First-principles data

Compound, Symmetry, Method, Remark, ΔHf [eV atom⁻¹]
indium aluminum oxide (In3AlO), "Pm-3m, cubic", r2SCAN, -, -0.11
Cs3RhClF5, "Cm, monoclinic", vdW-DF-cx, -, -2.45
Cr-Co compound CrCo8, "I4/mmm, tetragonal", GAM, -, 0.12
ZrAuSb, Pnma, MS-B86bl, doubtful: it includes the strain energy of another functional's geometry, -0.54
CaVAsO6, "P312, trigonal", vdW-DF, doubtful: it includes the strain energy of another functional's geometry, -2.11
ZrPt4S7Se3, "P3m1, trigonal", r2SCAN+rVV10, -, -0.73
Sr-Au-In compound Sr2Au6In, "Fm-3m, cubic", WC, doubtful: it includes the strain energy of another functional's geometry, -0.50
cesium bismuth oxide (Cs3BiO4), "Imm2, orthorhombic", HSE06, -, -1.22
Hf-Ir-Ni compound Hf4IrNi3, "R-3m, rhombohedral", PBEsol, -, -0.55
HfZrO4, I41/a, SevenNet-0 (machine-learned potential), -, -3.44
Mg-Y-Pt-Cu compound Mg3Y3PtCu2, "P-62m, hexagonal", MS2, doubtful: it includes the strain energy of another functional's geometry, -0.41
Mg-Pt-Cd compound Mg4Pt3Cd, "P4/mmm, tetragonal", HSE06, doubtful: it includes the strain energy of another functional's geometry, -0.77
Zn6Te5Se, "I222, orthorhombic", PBEsol, -, -0.31
ordered CuAl0.5In0.5O2, "R-3m, rhombohedral", optB88-vdW, doubtful: it includes the strain energy of another functional's geometry, -1.68
ordered ZnSn0.5Ge0.5WO6, "P-3, trigonal", PBEsol, -, -1.80
Pd3Ni3GeSi5, "P4mm, tetragonal", SevenNet-l3i5 (machine-learned potential), doubtful: it relaxed to a cell whose proportions differ from the given one's by over 8%, -0.40